Simulation summary

According to PBE0-D3(BJ)/SMD//B3LYP-D4, the aqueous oxidation of the Si-H bond of Si(OSiH3)3-H (a cluster model of silicon's native oxide) by H2O2 (3 further explicit waters, etchant at 1 mol/L, multistep oxidation) (remark: this method missed its lab check; in ωB97M-V/SMD it lies below a neighboring minimum, so is no barrier from that side) has a free energy of TS1 with respect to the isolated reactants at 25 °C (Si–O formation with 2 H transfers) of 76.8 kJ/mol.

According to PBEsol, Ba-Nb co-doped m-ZrO2 (P21/c), 3.12 cat% Ba and 6.25 cat% Nb (stress-free, Zr29Nb2BaO64 SQS supercell, one configuration) has a mean static dielectric constant at fixed strain of 22.5, a smallest principal component of the clamped static dielectric tensor of 17.8, an intermediate principal value of the clamped static dielectric tensor of 23.8 and a largest principal static dielectric constant at fixed strain of 25.7.

According to r2SCAN ΔSCF, an Au interstitial (Au(i)) in α-quartz SiO2 (#154) (charge +1, atom: Si with 4 O at 1.59 to 1.69 Å, 2.9 Å from the defect) (remark: such values missed their lab check; the frozen core may make Si's shifts 10 to 20% too large) has a Si 2p core-level shift (CLS) referenced to the ideal bulk crystal of 1.28 eV, an initial-state component of the silicon 2p XPS chemical shift, referenced to the defect-free host of 1.39 eV and a final-state relaxation contribution to the Si 2p BE shift from the perfect-lattice value of -0.11 eV.

At the PBE0-D3(BJ)//ωB97X-D3(BJ) level, the gas-phase reaction Hf(N(CH3)2)4 + cyclo[NHSiH2NHSiH2] → Hf(NHSiH2NHSiH2N(CH3)2)(N(CH3)2)3 (second reactant: a molecular model of a silazane ring of two Si; surface modeled: silicon nitride) (remark: not checked against measurements; the new group bends back onto the metal, which a surface may not allow; a structure keeps a stray imaginary mode; the bond is only partly broken in the product) shows a heat of reaction ΔH at 298 K of -130.8 kJ/mol.

According to HSE06+D3(BJ)//r2SCAN+rVV10, 4-atom platinum cluster on an unsupported MoS2 monolayer with one out of 16 upper-layer S atoms missing (before reaction with the surface) (remark: the same calculation in r2SCAN+rVV10 missed its lab check; the flat form isn't level) has an energy of the heaped or upright form less the flat-lying form of -0.63 eV.

At the r2SCAN+rVV10 level, the reaction Ru(PhEt)(Et-chd) → Ru(PhEt)* + Et-chd* (Ru(PhEt)(Et-chd) = (1-ethyl-1,4-cyclohexadiene)(ethylbenzene)ruthenium) at a full inhibitor layer of bis(dimethylamino)dimethylsilane (bound by SiMe2(NMe2)2 → SiC6H17N2* + ½ H2; 1.9 per nm²) on Ru (0001), bare (1.57 nm² supercell) (remark: not checked against measurements; a higher saddle may lie on the way; from a constrained structure, not a true saddle; the inhibitors move aside, over an unknown barrier) shows a TS energy relative to separated reactants of 2.68 eV, an activation energy from the adsorbed state of 3.45 eV and a shift of the transition-state energy by the inhibitor, inhibited less uninhibited surface, each at its best site of 4.79 eV.

At the HSE06 on r2SCAN geometries level, an In atom (bonded to 5 O and 1 H; to 6 O without the defect; 1.92 Å from the defect) at an O vacancy holding one H (charge +1; as H on metal; the missing O was bonded to 1 In and 3 Ga; nearest metals Ga at 1.8 Å, In at 2.0 Å, Ga at 2.5 Å, Ga at 2.7 Å and Ga at 3.0 Å) in amorphous In-Ga oxide (In:Ga = 1:1) (remark: such values missed their lab check, which had only other elements; a learned potential made the glass) shows a ¹¹⁵In NQCC (C_Q) of -269 MHz.

At the ωB97M-V//ωB97X-D3(BJ) level, gaseous AlClBr2 (name: dibromochloroaluminium) shows a vertical ionisation energy (VIE) of 11.05 eV and an adiabatic ionization energy (AIE) of 10.53 eV.

At the optB88-vdW//rev-vdW-DF2 level, ZnCl2 (P42/nmc) (remark: not checked against measurements; has imaginary modes) shows a harmonic formation enthalpy at 298 K relative to solid Zn and gaseous Cl2 at 1 bar of -1.334 eV per atom.

According to DD-r2SCAN, interstitial B in zinc-blende SiGe (F-43m) (an ordered alloy, net spin 0 μB at charge +1 and 1 μB at charge 0, in a metastable form at charge 0) (remark: one charge is never the lowest (negative U); from an extrapolated curve; such barriers missed their lab check, and real ones can be far lower) has a classical activation energy for electron capture at charge +1, from the CC diagram of 0.05 eV, an E_b (Marcus), electron capture, q = +1 of 0.03 eV and a nonradiative hole capture barrier in the Marcus approximation, charge state 0 before capture of 0.01 eV.

According to HSE06, Cl substituting for O (Cl(O)) in monoclinic ZrO2 (charge +2, spin 1/2, on the O site with 3 Zr at a mean 2.09 Å, about C1 symmetry, nucleus: Zr with 7 O at 2.05 to 2.31 Å, 2.15 Å from the atom with the most spin) (remark: this charge is never the stable one; the isotropic part is numerically unsure by about 3 MHz; the isotropic part lacks core polarization) has a ⁹¹Zr Fermi contact term A_iso of 10.6 MHz.

At the rev-vdW-DF2 level, an adlayer of CH on Co/Si-terminated CoSi(100) (1.17 nm² cell) (remark: lies above a mixture of thinner and denser layers in rev-vdW-DF2) shows a surface work function at 8.5 adsorbates/nm² of 3.95 eV and a mean atoms-in-molecules (Bader) net charge per adsorbate at 8.5 per square nanometre of -1.43 e.

At the ωB97M-V//ωB97X-D3(BJ) level, gaseous Rh(CO)(NMe3) (name: carbonyl(trimethylamine)rhodium) (remark: not checked against measurements) shows an adiabatic electron affinity of 0.48 eV.

At the r2SCAN-D4//ωB97X-D3(BJ) level, the gas-phase reaction H2O + Si(OH)3(Si(OH)3) → SiH(OH)3 + Si(OH)4 (second reactant: a molecular model of an oxygen vacancy, which is an Si-Si bond; surface modeled: silica) (remark: not checked against measurements) shows a heat of reaction ΔH at 298 K of -136.7 kJ/mol.

At the a collision-limit estimate on ωB97M-V//PBE0-D3(BJ) level, the gas-phase reaction AgCl(PEt3) → AgCl + PEt3 (remark: not checked against measurements) shows a log10 of the upper limit to the high-pressure-limit rate constant (s⁻¹) at 200 °C of -1.7, a log10 of the upper limit to the high-pressure-limit rate constant (s⁻¹) at 300 °C of 1.8 and a log10 of the upper limit to the high-pressure-limit rate constant (s⁻¹) at 400 °C of 4.2.

At the r2SCAN level, the Σ17 (223)[1-10] symmetric tilt grain boundary in bcc W (remark: not checked against measurements) shows a work of separation W_sep to relaxed, clean crystal surfaces of 5.36 J/m2 and an ideal work of cleavage of the bulk crystal on the GB planes of 7.80 J/m2.